Relaxed structures from a DFT study of Hf on Si's site at the 90° Shockley partial in Si (Fd-3m)

They can include metastable forms and reference structures, such as a clean host or a free molecule. Learned potentials proposed many of the starting structures, and made any amorphous part.

The defect in the dipole's cell (HfSi575), relaxed in r2SCAN:
576
Lattice="18.8433 -18.9121 -0.0004 21.0148 18.9121 -0.0003 0 0 15.3992" pbc="T T T"
Si 16.454 -13.001 0.042
Si 23.086 -12.994 0.044
Si 18.669 -12.21 0.036
Si 25.258 -12.159 0.038
Si 11.927 -9.867 0.027
Si 7.477 -6.666 0.046
Si 9.707 -5.795 0.043
Si 30.712 5.766 0.041
Si 32.944 6.641 0.042
Si 28.496 9.844 0.026
Si 21.752 12.21 0.034
Si 17.328 13.015 0.028
Si 23.969 12.994 0.044
Si 21.014 -16.156 0.097
Si 16.552 -15.36 0.081
Si 9.698 -3.377 0.065
Si 31.766 -2.859 0.095
Si 5.07 -2.752 0.104
Si 35.355 2.741 0.091
Si 8.654 2.9 0.127
Si 30.703 3.343 0.053
Si 4.346 3.566 0.099
Si 17.219 15.364 0.068
Si 23.873 15.354 0.086
Si 19.403 16.162 0.081
Si 37.919 -0.397 0.159
Si 2.491 0.399 0.188
Si 35.641 0.386 0.194
Si 4.748 -0.395 0.257
Si 31.288 -0.593 0.528
Si 9.1 0.622 0.528
Si 11.367 0.633 1.423
Si 29.028 -0.617 1.462
Si 15.744 -0.393 1.695
Si 26.421 -3.594 1.824
Si 13.148 -3.475 1.823
Si 19.887 -3.544 1.838
Si 28.633 -2.903 1.804
Si 15.447 -2.74 1.822
Si 22.12 -2.74 1.835
Si 22.373 -0.388 1.791
Si 18.006 0.401 1.763
Si 24.615 0.41 1.763
Si 18.283 2.752 1.819
Si 24.957 2.751 1.841
Si 11.781 2.917 1.783
Si 13.994 3.606 1.803
Si 20.521 3.551 1.834
Si 14.053 5.947 1.842
Si 15.293 -9.845 1.926
Si 21.945 -9.848 1.919
Si 28.521 -9.795 1.87
Si 17.524 -9.059 1.917
Si 24.14 -9.041 1.911
Si 30.736 -6.785 1.867
Si 17.554 -6.696 1.878
Si 24.158 -6.698 1.874
Si 13.084 -5.858 1.877
Si 19.785 -5.904 1.873
Si 26.363 -5.93 1.854
Si 27.257 3.492 1.852
Si 20.628 5.91 1.868
Si 27.331 5.866 1.892
Si 16.253 6.731 1.857
Si 22.863 6.697 1.88
Si 9.689 6.801 1.862
Si 16.266 9.083 1.886
Si 22.897 9.06 1.916
Si 11.904 9.813 1.87
Si 25.131 9.84 1.928
Si 18.472 9.862 1.91
Si 18.431 12.216 1.947
Si 17.697 -16.149 2.011
Si 19.894 -15.355 2.012
Si 13.092 -13.026 1.974
Si 19.787 -12.999 1.967
Si 15.318 -12.216 1.961
Si 21.984 -12.202 1.962
Si 10.815 -9.035 1.953
Si 10.828 -6.628 1.956
Si 32.91 -5.962 1.952
Si 6.321 -5.894 1.976
Si 32.848 -3.633 2.008
Si 6.25 -3.521 2.014
Si 34.983 -2.76 2.017
Si 8.47 -2.653 2.026
Si 31.957 2.649 2.013
Si 5.447 2.767 2.033
Si 34.179 3.515 2.002
Si 7.573 3.662 2.04
Si 7.511 5.993 1.968
Si 29.594 6.618 1.954
Si 29.611 9.024 1.954
Si 25.108 12.212 1.962
Si 20.632 13.004 1.96
Si 20.526 15.36 2
Si 22.727 16.147 2.014
Si 1.405 -0.404 2.095
Si 39.002 0.401 2.08
Si 34.611 -0.415 2.169
Si 5.823 0.42 2.2
Si 8.099 -0.313 2.386
Si 32.33 0.318 2.371
Si 12.377 -0.302 3.42
Si 28.04 0.312 3.465
Si 25.745 -0.399 3.629
Si 14.67 0.412 3.595
Si 29.645 -3.743 3.748
Si 25.417 -2.743 3.739
Si 12.026 -2.646 3.74
Si 19.069 -0.396 3.704
Si 21.32 0.411 3.721
Si 14.998 2.758 3.721
Si 17.218 3.556 3.746
Si 10.777 3.761 3.736
Si 18.638 -9.845 3.846
Si 25.226 -9.824 3.84
Si 14.169 -9.052 3.847
Si 20.852 -9.05 3.839
Si 27.422 -9.048 3.797
Si 14.196 -6.67 3.808
Si 20.881 -6.692 3.801
Si 27.423 -6.728 3.782
Si 29.641 -6.048 3.78
Si 16.449 -5.903 3.798
Si 23.095 -5.889 3.795
Si 16.546 -3.539 3.755
Si 23.195 -3.533 3.759
Si 18.804 -2.749 3.758
Si 28.397 2.654 3.754
Si 21.602 2.762 3.761
Si 23.863 3.551 3.77
Si 17.316 5.918 3.782
Si 23.966 5.912 3.806
Si 10.782 6.067 3.776
Si 13 6.748 3.775
Si 19.537 6.702 3.796
Si 26.221 6.677 3.82
Si 13.001 9.068 3.797
Si 19.566 9.06 3.83
Si 21.784 9.848 3.845
Si 15.195 9.851 3.831
Si 21.016 -16.155 3.942
Si 16.561 -15.353 3.929
Si 16.459 -12.993 3.891
Si 23.087 -12.993 3.892
Si 18.674 -12.205 3.886
Si 25.259 -12.158 3.887
Si 11.931 -9.854 3.878
Si 7.476 -6.661 3.898
Si 9.707 -5.793 3.894
Si 9.698 -3.375 3.916
Si 5.071 -2.755 3.95
Si 35.363 2.753 3.938
Si 30.729 3.38 3.903
Si 4.348 3.567 3.946
Si 30.72 5.793 3.89
Si 32.952 6.659 3.893
Si 26.254 9.056 3.853
Si 28.495 9.851 3.879
Si 15.163 12.184 3.873
Si 21.752 12.209 3.879
Si 17.34 13.004 3.883
Si 23.97 12.991 3.892
Si 17.241 15.356 3.932
Si 23.873 15.352 3.93
Si 19.42 16.159 3.939
Si 31.774 -2.879 3.956
Si 37.949 -0.396 4.021
Si 2.502 0.401 4.015
Si 8.652 2.898 3.977
Si 4.754 -0.396 4.094
Si 35.686 0.396 4.069
Si 31.333 -0.605 4.363
Si 9.096 0.619 4.38
Si 29.079 -0.616 5.311
Si 11.363 0.632 5.275
Si 15.74 -0.392 5.549
Si 22.424 -0.387 5.629
Si 18 0.403 5.619
Si 24.695 0.4 5.587
Si 11.779 2.915 5.636
Si 28.521 -9.793 5.719
Si 30.735 -6.775 5.718
Si 17.558 -6.692 5.727
Si 24.164 -6.692 5.723
Si 13.084 -5.856 5.728
Si 19.791 -5.9 5.722
Si 26.37 -5.923 5.703
Si 26.433 -3.585 5.667
Si 13.147 -3.474 5.675
Si 19.896 -3.54 5.685
Si 28.648 -2.897 5.652
Si 15.446 -2.739 5.673
Si 22.132 -2.735 5.68
Si 24.976 2.747 5.684
Si 18.281 2.755 5.671
Si 27.276 3.48 5.686
Si 13.992 3.605 5.656
Si 20.52 3.553 5.689
Si 14.052 5.945 5.698
Si 20.626 5.913 5.721
Si 27.34 5.859 5.736
Si 16.254 6.723 5.718
Si 22.861 6.699 5.735
Si 9.688 6.803 5.712
Si 11.903 9.82 5.72
Si 13.1 -13.018 5.821
Si 19.794 -12.993 5.816
Si 15.326 -12.21 5.811
Si 21.99 -12.197 5.811
Si 15.297 -9.84 5.776
Si 21.949 -9.843 5.769
Si 17.528 -9.055 5.767
Si 10.816 -9.031 5.805
Si 24.145 -9.036 5.761
Si 10.828 -6.625 5.808
Si 32.914 -5.968 5.809
Si 6.319 -5.892 5.829
Si 7.511 5.994 5.819
Si 29.598 6.626 5.803
Si 29.611 9.03 5.805
Si 16.272 9.07 5.76
Si 22.895 9.062 5.769
Si 25.129 9.842 5.783
Si 18.477 9.854 5.762
Si 18.443 12.204 5.799
Si 25.106 12.214 5.816
Si 20.641 12.998 5.811
Si 17.711 -16.142 5.857
Si 19.905 -15.348 5.859
Si 32.854 -3.638 5.871
Si 6.247 -3.518 5.865
Si 34.991 -2.762 5.869
Si 8.467 -2.652 5.876
Si 1.449 -0.402 5.932
Si 39.074 0.415 5.907
Si 31.971 2.664 5.858
Si 5.444 2.767 5.883
Si 34.194 3.524 5.853
Si 7.571 3.662 5.889
Si 20.541 15.353 5.852
Si 22.739 16.146 5.863
Si 34.633 -0.416 6.026
Si 5.81 0.419 6.051
Si 8.09 -0.313 6.238
Si 32.345 0.332 6.207
Si 12.373 -0.304 7.271
Si 28.1 0.313 7.334
Si 14.664 0.41 7.446
Si 19.088 -0.396 7.547
Si 25.791 -0.403 7.485
Si 27.425 -9.042 7.647
Si 27.428 -6.722 7.631
Si 29.645 -6.034 7.635
Si 16.452 -5.902 7.647
Si 23.1 -5.885 7.644
Si 29.651 -3.727 7.606
Si 16.55 -3.538 7.603
Si 23.202 -3.529 7.605
Si 18.811 -2.748 7.606
Si 25.425 -2.741 7.585
Si 12.024 -2.647 7.591
Si 21.351 0.406 7.559
Si 28.42 2.656 7.595
Si 14.996 2.755 7.572
Si 21.612 2.758 7.61
Si 23.879 3.539 7.618
Si 17.216 3.551 7.599
Si 10.776 3.765 7.586
Si 17.318 5.909 7.638
Si 10.782 6.072 7.627
Si 19.536 6.704 7.65
Si 12.998 6.757 7.627
Si 16.469 -12.987 7.739
Si 23.088 -12.991 7.743
Si 18.682 -12.199 7.736
Si 25.26 -12.155 7.737
Si 11.934 -9.855 7.728
Si 18.643 -9.84 7.696
Si 25.229 -9.821 7.69
Si 14.172 -9.051 7.697
Si 20.857 -9.047 7.689
Si 7.475 -6.662 7.75
Si 14.198 -6.67 7.658
Si 20.885 -6.688 7.651
Si 9.705 -5.793 7.745
Si 30.727 5.795 7.735
Si 23.971 5.903 7.655
Si 26.228 6.662 7.668
Si 32.959 6.658 7.743
Si 26.256 9.047 7.704
Si 12.998 9.08 7.651
Si 19.567 9.062 7.686
Si 28.495 9.849 7.73
Si 15.189 9.871 7.692
Si 21.784 9.851 7.698
Si 15.153 12.212 7.749
Si 21.753 12.211 7.735
Si 17.346 12.993 7.728
Si 23.969 12.996 7.745
Si 21.015 -16.154 7.795
Si 16.578 -15.344 7.777
Si 9.695 -3.375 7.766
Si 31.79 -2.883 7.826
Si 5.071 -2.751 7.804
Si 38.035 -0.393 7.829
Si 35.819 0.42 7.842
Si 35.388 2.758 7.781
Si 8.651 2.9 7.827
Si 30.742 3.385 7.751
Si 4.347 3.568 7.798
Si 17.253 15.337 7.775
Si 23.874 15.356 7.786
Si 19.429 16.154 7.783
Si 2.491 0.401 7.881
Si 4.747 -0.394 7.955
Si 31.404 -0.594 8.219
Si 9.092 0.621 8.23
Si 11.36 0.632 9.125
Si 29.126 -0.632 9.202
Si 15.742 -0.394 9.393
Si 24.716 0.387 9.44
Si 26.431 -3.585 9.514
Si 13.147 -3.476 9.524
Si 19.899 -3.541 9.534
Si 28.645 -2.905 9.523
Si 15.447 -2.741 9.521
Si 22.138 -2.739 9.529
Si 22.434 -0.392 9.48
Si 18.004 0.4 9.46
Si 24.988 2.736 9.54
Si 18.283 2.75 9.519
Si 11.777 2.915 9.485
Si 27.296 3.455 9.532
Si 13.991 3.605 9.504
Si 20.521 3.551 9.534
Si 14.052 5.945 9.545
Si 15.296 -9.845 9.625
Si 21.949 -9.844 9.619
Si 28.524 -9.781 9.571
Si 17.527 -9.058 9.616
Si 24.145 -9.035 9.611
Si 17.558 -6.694 9.576
Si 24.165 -6.692 9.573
Si 30.738 -6.748 9.58
Si 13.084 -5.858 9.578
Si 19.791 -5.901 9.571
Si 26.371 -5.921 9.553
Si 27.344 5.842 9.591
Si 20.628 5.911 9.569
Si 29.597 6.617 9.647
Si 16.254 6.723 9.567
Si 22.863 6.698 9.581
Si 9.69 6.812 9.563
Si 16.272 9.071 9.608
Si 22.897 9.061 9.618
Si 11.903 9.842 9.573
Si 25.13 9.842 9.63
Si 18.474 9.86 9.616
Si 17.707 -16.146 9.712
Si 19.902 -15.351 9.712
Si 13.103 -13.034 9.669
Si 19.792 -12.995 9.668
Si 15.327 -12.217 9.66
Si 21.989 -12.198 9.663
Si 10.817 -9.034 9.655
Si 10.827 -6.627 9.658
Si 6.319 -5.891 9.679
Si 32.901 -5.895 9.679
Si 6.247 -3.518 9.717
Si 34.99 -2.8 9.701
Si 8.467 -2.651 9.727
Si 32.015 2.594 9.655
Si 5.445 2.77 9.734
Si 34.213 3.504 9.709
Si 7.573 3.666 9.74
Si 7.513 5.999 9.669
Si 29.612 9.026 9.657
Si 18.438 12.213 9.657
Si 25.107 12.214 9.665
Si 20.638 13.003 9.665
Si 20.538 15.359 9.708
Si 22.736 16.15 9.718
Si 32.791 -3.547 9.813
Si 1.423 -0.401 9.803
Si 34.887 -0.443 9.784
Si 39.031 0.406 9.792
Si 32.705 0.275 9.902
Si 5.812 0.421 9.905
Si 8.091 -0.312 10.089
Si 12.375 -0.303 11.119
Si 28.047 0.253 11.225
Si 14.668 0.41 11.293
Si 12.025 -2.647 11.44
Si 25.752 -0.453 11.363
Si 19.078 -0.399 11.39
Si 21.335 0.406 11.396
Si 14.997 2.755 11.42
Si 17.218 3.55 11.446
Si 10.776 3.765 11.435
Si 18.637 -9.848 11.547
Si 25.235 -9.811 11.54
Si 14.167 -9.061 11.546
Si 20.851 -9.054 11.539
Si 27.431 -9.02 11.496
Si 14.195 -6.676 11.507
Si 20.878 -6.696 11.501
Si 27.442 -6.694 11.484
Si 29.653 -5.968 11.488
Si 16.449 -5.907 11.496
Si 23.093 -5.898 11.495
Si 29.71 -3.645 11.472
Si 16.548 -3.542 11.452
Si 23.191 -3.544 11.46
Si 18.808 -2.751 11.453
Si 25.422 -2.786 11.451
Si 28.405 2.606 11.46
Si 21.609 2.757 11.454
Si 23.873 3.542 11.46
Si 17.319 5.909 11.486
Si 23.97 5.905 11.5
Si 10.782 6.071 11.475
Si 19.537 6.704 11.498
Si 26.226 6.666 11.512
Si 12.998 6.754 11.473
Si 26.256 9.049 11.55
Si 12.999 9.076 11.494
Si 19.568 9.062 11.535
Si 15.188 9.871 11.535
Si 21.784 9.851 11.546
Si 21.016 -16.152 11.647
Si 16.569 -15.357 11.632
Si 16.459 -12.998 11.593
Si 23.091 -12.988 11.594
Si 18.673 -12.207 11.587
Si 25.263 -12.148 11.587
Si 11.928 -9.866 11.577
Si 7.476 -6.662 11.599
Si 9.706 -5.794 11.594
Si 9.697 -3.375 11.616
Si 31.672 -2.394 11.595
Hf 30.804 0.449 11.63
Si 35.38 2.733 11.641
Si 30.776 3.342 11.589
Si 4.348 3.57 11.649
Si 30.721 5.782 11.579
Si 32.959 6.639 11.591
Si 28.495 9.848 11.58
Si 15.147 12.211 11.582
Si 21.753 12.211 11.585
Si 17.335 13.009 11.587
Si 23.969 12.995 11.595
Si 17.24 15.359 11.637
Si 23.873 15.356 11.637
Si 19.42 16.159 11.64
Si 5.07 -2.751 11.655
Si 37.972 -0.395 11.737
Si 2.491 0.402 11.736
Si 8.652 2.9 11.677
Si 4.747 -0.394 11.806
Si 35.716 0.384 11.79
Si 9.095 0.621 12.08
Si 11.364 0.632 12.974
Si 15.743 -0.394 13.242
Si 29.023 -0.61 13.265
Si 22.401 -0.394 13.315
Si 18.004 0.399 13.308
Si 24.662 0.395 13.287
Si 11.779 2.915 13.334
Si 28.523 -9.783 13.416
Si 30.732 -6.759 13.405
Si 17.552 -6.7 13.426
Si 24.156 -6.702 13.426
Si 13.084 -5.86 13.427
Si 19.785 -5.907 13.421
Si 26.359 -5.934 13.409
Si 26.425 -3.604 13.394
Si 13.148 -3.477 13.373
Si 19.891 -3.546 13.383
Si 32.752 -3.473 13.446
Si 28.627 -2.903 13.385
Si 15.447 -2.742 13.37
Si 22.127 -2.744 13.379
Si 24.972 2.74 13.379
Si 18.283 2.75 13.367
Si 27.279 3.46 13.395
Si 13.992 3.605 13.353
Si 20.521 3.551 13.382
Si 27.338 5.845 13.428
Si 14.053 5.945 13.392
Si 20.628 5.91 13.418
Si 16.255 6.722 13.414
Si 22.863 6.698 13.429
Si 9.689 6.811 13.41
Si 11.904 9.834 13.413
Si 13.081 -13.058 13.524
Si 19.789 -12.998 13.518
Si 15.31 -12.232 13.511
Si 21.986 -12.202 13.512
Si 15.288 -9.857 13.476
Si 21.945 -9.849 13.469
Si 17.52 -9.066 13.466
Si 10.815 -9.039 13.503
Si 24.14 -9.043 13.461
Si 10.827 -6.63 13.506
Si 6.319 -5.892 13.528
Si 32.87 -5.847 13.463
Si 34.176 3.472 13.545
Si 7.513 5.998 13.518
Si 29.597 6.602 13.505
Si 29.613 9.016 13.5
Si 16.271 9.07 13.45
Si 22.897 9.061 13.466
Si 25.13 9.842 13.478
Si 18.473 9.861 13.464
Si 18.436 12.215 13.504
Si 25.107 12.214 13.514
Si 20.636 13.002 13.514
Si 17.703 -16.148 13.567
Si 19.899 -15.353 13.564
Si 6.248 -3.518 13.566
Si 8.468 -2.651 13.577
Si 34.949 -2.75 13.551
Si 31.956 2.576 13.585
Si 5.446 2.769 13.584
Si 7.573 3.665 13.589
Si 20.534 15.358 13.558
Si 22.733 16.148 13.569
Si 1.424 -0.403 13.657
Si 34.536 -0.416 13.688
Si 39.034 0.407 13.653
Si 32.173 0.177 13.837
Si 5.813 0.421 13.755
Si 8.093 -0.312 13.939
Si 12.378 -0.304 14.968
Si 27.882 0.323 15.086
Si 14.671 0.409 15.143
Si 19.076 -0.398 15.241
Si 25.648 -0.409 15.23
Si 27.421 -9.05 15.347
Si 27.422 -6.733 15.334
Si 29.641 -6.056 15.334
Si 16.448 -5.907 15.346
Si 23.087 -5.897 15.345
Si 29.646 -3.756 15.312
Si 16.547 -3.542 15.302
Si 23.179 -3.542 15.314
Si 18.807 -2.751 15.304
Si 25.395 -2.758 15.299
Si 12.026 -2.647 15.289
Si 21.332 0.406 15.251
Si 28.362 2.644 15.329
Si 14.998 2.755 15.269
Si 21.606 2.757 15.303
Si 17.219 3.549 15.295
Si 23.87 3.543 15.31
Si 10.778 3.766 15.284
Si 17.319 5.908 15.333
Si 23.969 5.906 15.349
Si 10.783 6.072 15.322
Si 19.537 6.703 15.347
Si 13 6.756 15.321
Si 12.998 9.078 15.338
Si 18.634 -9.85 15.396
Si 25.225 -9.826 15.39
Si 14.165 -9.059 15.396
Si 20.848 -9.055 15.389
Si 14.194 -6.676 15.357
Si 20.874 -6.698 15.352
Si 26.226 6.665 15.361
Si 26.256 9.047 15.396
Si 19.567 9.062 15.383
Si 15.181 9.892 15.362
Si 21.784 9.85 15.395
Si 15.133 12.243 15.383
